formula & symmetry & system & theory & remark & result \\
\hline
amorphous Al$_2$O$_3$ on an amorphous SiO$_2$ substrate & - & O atom (bonded to 2 Si at 1.61 to 1.62 Å with an angle of 150°; 2.3 Å from the defect's centre; 6.5 Å into the amorphous SiO2 from the interface) at an O vacancy (charge +1; spin moment 1 μB; 5.9 Å into the amorphous SiO2 from the interface) in a stack & PBEsol ΔSCF on HSE06 geometries & atoms' shifts narrowly missed their lab check; one small model of the interface & initial-state O 1s binding energy shift relative to the same atom in the defect-free structure 0.97 eV; final-state term of ΔE$_B$(O 1s) relative to the same atom in the defect-free model -0.27 eV \\
perovskite SrTiO3 with 1 Hf for Ti in 4 formula units & - & (001) film clamped to the lattice of SrVO3, space group P4, pseudocubic axes a ≤ b & r2SCAN+rVV10 & not checked against measurements; for one orientation of the dopants; the cell is polar, so this may be a frozen ferroelectric's response; omits the quantum motion that keeps real SrTiO3 non-polar; includes local shifts around the defects & ionic polarisation using formal charges 13.6 μC/cm² \\
product complex of the gas-phase reaction Hf(CH3O)3Cp + Si(OH)(CH3)(OSiH3)2 → Hf(OSi(CH3)(OSiH3)2)(CH3O)2Cp + CH3OH & - & singlet; second reactant: a molecular model of a silanol beside a methyl; surface modeled: a low-k organosilicate & r2SCAN-D4//ωB97X-D3(BJ) & not checked against measurements & relative enthalpy ΔH at 298 K (isolated reactants taken as zero) -78.4 kJ/mol \\
amorphous indium gallium zinc oxide (In:Ga:Zn = 2:1:3 in atomic ratio) with interstitial hydrogen & - & number of atoms: 162, sample index: 7 & HISS + transition-state theory with r2SCAN prefactors & a learned potential made the glass; the activation energy is too high, to judge by measurements; the highest saddle's energy is only estimated & log10 of the defect diffusivity in cm²/s, charge +1, 100 °C -18.8; log10 of the defect diffusivity in cm²/s, charge +1, 200 °C -15.2; log10 of the defect diffusivity in cm²/s, charge +1, 300 °C -12.8; log10 of the defect diffusivity in cm²/s, charge +1, 400 °C -11.1 \\
gaseous SiCl2(AsH3) & - & name: (arsine)dichlorosilicon & ωB97M-V//ωB97X-D3(BJ) & - & proportion of Si 3p character in the extra electron's orbital at the fragmented anion geometry 72 %; proportion of Cl 3p character in the extra electron's orbital at the fragmented anion geometry 12 %; proportion of H 1s character in the extra electron's orbital at the fragmented anion geometry 7 %; portion of the attached electron's MO in the fragmented anion not spanned by the occupied free-atom shells 5 %; RMS radius of the excess-electron orbital in the fragmented anion 2.2 Å \\
bare W(110) & - & reaction [CH3S]* + HfCp(NMe2)3 → NMe2* + [CH3S]Hf(C5H5)(NMe2)2 (HfCp(NMe2)3 = (cyclopentadienyl)tris(dimethylamido)hafnium) at a full inhibitor layer of methanethiol (bound by MeSH → CH3S* + ½ H2; 8.1 per nm²), 1.48 nm² cell, gas at 10 Pa & transition-state theory on optB88-vdW//r2SCAN+rVV10 & not checked against measurements; from a constrained structure, not a true saddle; with estimated vibrations & log10 of the first-order rate constant for reaction of the adsorbed species, in s⁻¹, at 250 °C -44.3 \\
aqueous conversion of [Ge(C4H4O6)(OH)2(H2O)] (trigonal bipyramidal, singlet, ligand bound by 1 alcohol O and 1 carboxyl O, protonated at alcohol O and carboxyl O) to [Ge(C4H4O6)(OH)2(H2O)2] (octahedral, singlet, ligand bound by 1 alcohol O and 1 carboxyl O, protonated at alcohol O and carboxyl O) & - & balanced by liquid water; ligand, in any protonation state: L-tartrate & ωB97M-V/SMD//B3LYP-D4 with 12 explicit outer waters and a learned potential's vibrations & not checked against measurements; unsure by about 10 kJ/mol & standard ΔG at 25 °C 20.0 kJ/mol \\
Σ3 (441)/(225)[1$\bar{1}$0] ATGB in fcc Ag & - & - & RPBE & the same calculation in r2SCAN missed its lab check; sensitive to the k-points & GB energy 0.170 J/m² \\
clean InN(11-20) & - & reaction Mg (adatom) + In (top layer) → Mg (top layer) + In (adatom) (an adatom's exchange into the top layer), 1.40 nm² cell & HSE06-D3(BJ)//r2SCAN+rVV10 & not checked against measurements & reaction energy ΔE -1.18 eV \\
gas-phase reaction [Ga(OH)3]2 → 2 Ga(OH)3 & - & - & ωB97M(2)//PBE0-D3(BJ) & not checked against measurements & ΔH_298K of dissociation 177.7 kJ/mol \\
molybdenum phosphide & P$\bar{6}$m2, hexagonal & interstitial Cu (Cu$_\text{i}$) & r²SCAN & not checked against measurements & solution energy of Cu relative to bulk Cu 3.24 eV \\
dissociation of gaseous TiF$_2$(NH$_2$) into TiF$_2$ and NH$_2$ & - & - & PBE0-D3(BJ)//ωB97X-D3(BJ) & not checked against measurements & bond dissociation energy D_0 4.02 eV \\